First-principles data

Fe$_4$Ir$_2$GaSi (space group P-4m2, tetragonal) by r²SCAN → formation energy -0.3 eV per atom
Hf2NbSnS8 (space group P2/m) by rVV10 → mean atomic volume 22 Å³ per atom
KRbLiHgF6 (space group P4/nmm) by r²SCAN → N(E) within ~0.4 eV of E$_F$ 0.454 states/eV per atom, ΔE vs. F-43m order -1.524 meV per atom
C14 Laves phase TiCr$_2$, (0001) biaxial strain, ε = -3% by r²SCAN → unit-cell edge length a 4.709 Å, lattice parameter c 8.054 Å, ρ$_{calc}$ 6.520 g cm⁻³, mean nearest-neighbor separation 2.481 Å, minimum first-shell distance around Ti 2.763 Å, distance from Ti to its farthest first-shell neighbor 3.046 Å; vs experimental value: unstrained TiCr2 (MgZn2 type, P63/mmc): a = 4.921, c = 7.984 Å (high-temperature modification)
AsSeBr (space group P6$_3$mc, hexagonal) by PBEsol+D3 → formation energy -0.5 eV per atom
CsCl-type PdIn by r²SCAN → unit-cell edge length a 3.267 Å, ρ$_{calc}$ 10.54 g cm⁻³, mean nearest-neighbor separation 2.829 Å; vs experimental value: a = 3.22 Å (CsCl type)
BaCa$_3$O$_4$ (space group Cmmm, orthorhombic), P = 6 GPa by HSE06 → theoretical direct gap E$_g$,dir 4.256 eV
Hf$_3$ZrC$_2$ (space group Pm, monoclinic) by r²SCAN → N(E) within ~0.2 eV of E$_F$ 0.557 states/eV per atom
Zr$_3$S$_2$Se$_2$Te$_2$ (space group P-3m1, trigonal), P-3m1 chemical order, 0% hetero-pairs by HSE06+D3(BJ) (remark: doubtful: it includes the strain energy of another functional's geometry) → energy per atom referenced to the P3m1-ordered phase with 33% unlike pairs -4.842 meV per atom
HfTi$_7$O$_{16}$ (space group P1, triclinic), under uniaxial strain of +2% in the [001] direction, other dimensions fixed by GW (G₀W₀@r²SCAN) → theoretical band-gap energy 3.9 eV
monoclinic C7H4BrNS (space group P2_1, monoclinic), P = 3 GPa by HSE06+D3 → m$_e$* 1.62 mₑ
MnFePt$_2$Ni$_4$ (space group Pmm2, orthorhombic), (001) plane strained biaxially by +1.6%, remaining dimensions unchanged by BEEF-vdW → theoretical band-gap energy 0.0 eV
germanium diselenide (space group C2/c, monoclinic) by LMBJ → theoretical direct gap E$_g$,dir 0.730 eV; vs experimental value: GeSe2 (P21/c): band gap 2.5 eV (crystalline)
InAl$_3$P$_3$Sb (space group Pmm2, orthorhombic) by LDA → m$_e$* 0.30 mₑ
MoPd$_5$ (space group P-62m, hexagonal) by r²SCAN → unit-cell edge length a 4.801 Å, lattice parameter c 4.460 Å, ρ$_{calc}$ 11.71 g cm⁻³, mean nearest-neighbor separation 2.735 Å
CrF6 (space group R-3), at 2 GPa by r²SCAN+rVV10 → volumetric change -6.692 %
Mg$_4$Ge$_3$Se$_5$Te$_2$ (space group R3m, rhombohedral), (0001) biaxial strain, ε = -3% by MACE-MPA-0 (machine-learned potential) → mean atomic volume 23 Å³ per atom
Ba$_3$Sn$_2$O$_7$ (space group Cmmm, orthorhombic) by rigid-ion Morse (force field) → lowest optical-branch frequency at the BZ center (negative for an imaginary mode) 34.11 cm-1
Y$_4$P$_3$Bi (space group Pm-3m, cubic) by HSE06 → formation energy -1.5 eV per atom
IrSbP (space group P2$_1$/c, monoclinic) by TASK → m$_e$* 1.40 mₑ
Pt$_5$S$_8$Se$_2$ (space group P-3m1, trigonal) by r²SCAN+D3(BJ) → reciprocal of the direction-averaged inverse hole effective mass 1.049 mₑ
InOBr (space group Pmmn) by r²SCAN+D3(BJ) → bulk modulus B 37 GPa
SrMg$_2$Hg$_2$ (space group I4/mmm, tetragonal) by PET-OMat-S (machine-learned potential) → formation energy -0.4 eV per atom
MgPb4SSe4 (space group I4/m), at 3 GPa by BEEF-vdW → theoretical band-gap energy 1.0 eV
LuRu$_2$BP (space group Cmcm, orthorhombic) by PBEsol → lowest optical-branch frequency at the BZ center (negative for an imaginary mode) 90.03 cm-1
AlB4P5 (space group Imm2) by r²SCAN (remark: doubtful) → reciprocal of the direction-averaged inverse hole effective mass 0.362 mₑ
GaAlP$_2$ (space group P3m1, trigonal), (0001) biaxial strain, ε = +2% by GFN1-xTB (tight binding) → mean atomic volume 23 Å³ per atom
C$_{28}$H$_{12}$F$_4$N$_4$O$_2$S$_2$ (space group P-1, triclinic), P = 2 GPa by PET-MAD-S 1.6+D3(BJ) (machine-learned potential) → lowest optical-branch frequency at the BZ center (negative for an imaginary mode) 59.07 cm-1
Mg$_4$Pt$_2$PdCu (space group R-3m, rhombohedral) by r²SCAN+rVV10+SOC → N(E) within ~0.2 eV of E$_F$ 0.324 states/eV per atom
Sn$_8$TeO$_7$ (space group Cm, monoclinic) by r²SCAN+rVV10 → m$_e$* 0.59 mₑ
BaSrAu$_3$Pb$_4$As (space group Pmm2, orthorhombic) by HSE06 → theoretical band-gap energy 0.0 eV
TaWMo2S8 (space group Cm) by r²SCAN+D3(BJ) → N(E) within ~0.4 eV of E$_F$ 0.246 states/eV per atom